Computed values

[GGA-PBEsol] Sn in P6_3/mmc: bulk modulus B0 = 42 GPa; vs measured: Sn (β, I41/amd): bulk modulus = 58.2 GPa (293 K)
[LDA] ordered Sn0.5Si0.5O2 in Cmmm, -1% (001) biaxial strain: mean atomic volume = 10 Å3/atom
[rigid-ion Morse (force field)] Sc2TiSiO7 in Cm, -3.6% (001) biaxial strain: mean atomic volume = 12 Å3/atom
[LDA] ordered Ge0.2Si0.8C in I-4m2, uniaxial strain ε = +1.2% along [110]: E_strain = 1.603 meV per atom, uniaxial stress (+ tensile, − compressive) = 4.091 GPa
[WC] CuAlO2 in Pna21: average electron effective mass = 0.55 m_e
[PET-OMat-S+D3(BJ) (machine-learned potential)] InGaAl2P4 in R3m, uniaxial strain ε = -1.5% along [0001]: E_strain = 2.221 meV per atom, uniaxial stress (+ tensile, − compressive) = -2.154 GPa
[GGA-PBEsol] InGa5N6 in Cm, -1% (001) biaxial strain: distance from nitrogen to the furthest atom in its first coordination sphere = 2.125 Å, ε⊥ (normal to the (001) plane) = 0.820 %
[LDA] Cd2ZnN2 in I4/mmm (remark: doubtful: it includes the strain energy of another functional's geometry): formation energy from the elements = 0.3 eV atom⁻¹
[GLLB-SC] Cs2AgSbBr6 double perovskite, -3% (001) biaxial strain: computed minimum direct band gap = 2.486 eV
[GGA-PBE] V2WTa in Fm-3m (remark: without LO-TO splitting): maximum zone-center phonon frequency (no LO-TO splitting) = 251 cm^-1
[PBE0@PBE] GeSiN2O in Cc, +1.5% biaxial strain parallel to (100), zero out-of-plane strain: computed minimum direct band gap = 5.689 eV
[GGA-PBE] CrMoRu6 in Pmm2, using the CrMoNi6 cell parameters: mean nearest-neighbour (NN) spacing = 2.484 Å, Ru-site bond length averaged over the 12 nearest neighbours = 2.536 Å